First-principles data

With DFT (r2SCAN), we obtain for FeGaIrTi (No. 216) (T/K = 600) a lattice heat conductivity of 7.6 W/m·K, a lattice contribution to thermal conductivity in the isotopically pure limit of 7.8 W/m·K, a lattice thermal conductivity at a crystallite size of 100 nm of 5.7 W/m·K, a phononic thermal diffusivity of 2.5 mm²/s, an isochoric heat capacity Cv of 3.05 MJ/(m³ K) and a heat-capacity-weighted anharmonic phonon linewidth as a percentage of frequency of 0.82.
Calculations on CN2Zn (No. 122) with DFT (r2SCAN) (remark: signs depend on the cell's orientation) yield a second-order nonlinear coefficient d14 of -0.25 pm/V.
With r²SCAN+rVV10, we obtain for K3InP2 (Ibam) (at 300 K) a phonon frequency below which 50% of the heat is carried of 32 1/cm and a phonon frequency below which 90% of the heat is carried of 122 1/cm.
Calculations on As2CuO8Sr2 (No. 12) with DFT (r2SCAN) yield an average Sr vibrational frequency ω_av of 125 1/cm, an average Cu vibrational frequency ω_av of 216 1/cm, an average As vibrational frequency ω_av of 329 1/cm and an average O vibrational frequency ω_av of 444 1/cm.
With r²SCAN+rVV10, we obtain for Cu2MnAlTe4 (I-42m) a Cu c-axis RMS displacement at 298 K of 0.139 angstrom, an rms thermal displacement of Cu atoms normal to the c axis at 298 K of 0.134 angstrom, a Mn c-axis RMS displacement at 298 K of 0.130 angstrom, an rms thermal displacement of Mn atoms normal to the c axis at 298 K of 0.129 angstrom, an Al c-axis RMS displacement at 298 K of 0.119 angstrom and an rms thermal displacement of Al atoms normal to the c axis at 298 K of 0.124 angstrom.
With r²SCAN + spin-orbit coupling, we obtain for electrons in TeSe3O (P1) a Seebeck coefficient S at room temperature and doping concentration 1e+18 cm⁻³ of -644 μV K⁻¹, a Seebeck coefficient S at room temperature and doping concentration 1e+19 cm⁻³ of -446 μV K⁻¹, a Seebeck coefficient S at room temperature and doping concentration 1e+20 cm⁻³ of -253 μV K⁻¹ and a Seebeck coefficient S at room temperature and doping concentration 1e+21 cm⁻³ of -86 μV K⁻¹.
With DFT (r2SCAN), we obtain for Co2MnSe4 (No. 12) (T/K = 600) a third- to second-order force ratio F_3/F_2 in percent at classical thermal displacements of 27, a percentage contribution of four-phonon processes to the scattering of heat-carrying phonons of 11 and a percent of lattice heat conduction due to interband phonon tunneling of 10.
Calculations on AgAsCu2S4 (No. 121) with DFT (r2SCAN) yield an optical dielectric constant of 12.0, an ionic permittivity of 1.98, an index of refraction of 3.47, a birefringence Δn of 0.241, a reflectivity below the band gap of 0.305 and a clamped-ion polarisability of 29.2 Å³ per formula unit.
With HSE06 + spin-orbit coupling, we obtain for holes in Y2OS2 (P21/c) a Seebeck coefficient S at T = 600 K and doping concentration 1e+18 cm⁻³ of 655 μV K⁻¹, a Seebeck coefficient S at T = 600 K and doping concentration 1e+19 cm⁻³ of 457 μV K⁻¹, a Seebeck coefficient S at T = 600 K and doping concentration 1e+20 cm⁻³ of 267 μV K⁻¹ and a Seebeck coefficient S at T = 600 K and doping concentration 1e+21 cm⁻³ of 115 μV K⁻¹.
With r²SCAN + spin-orbit coupling, we obtain for ZnC4N2H4I2 (No. 11) an intrinsic conductivity normalised by the relaxation time τ at 900 K of 0.00012 ×10¹⁸ per Ω m s.
Calculations on AsCoO6Sb (No. 163) with r²SCAN+U yield an O c-axis RMS displacement at 298 K of 0.074 angstrom and an rms thermal displacement of O atoms normal to the c axis at 298 K of 0.069 angstrom.
Calculations on alpha-N4Si3 (No. 159) with DFT (r2SCAN) yield a CBM shift per unit temperature at room temperature excluding lattice expansion of -0.22 meV/K, a CBM ZPR (fixed lattice) of -230 meV and a conduction band edge shift at room temperature (fixed lattice) of -259 meV.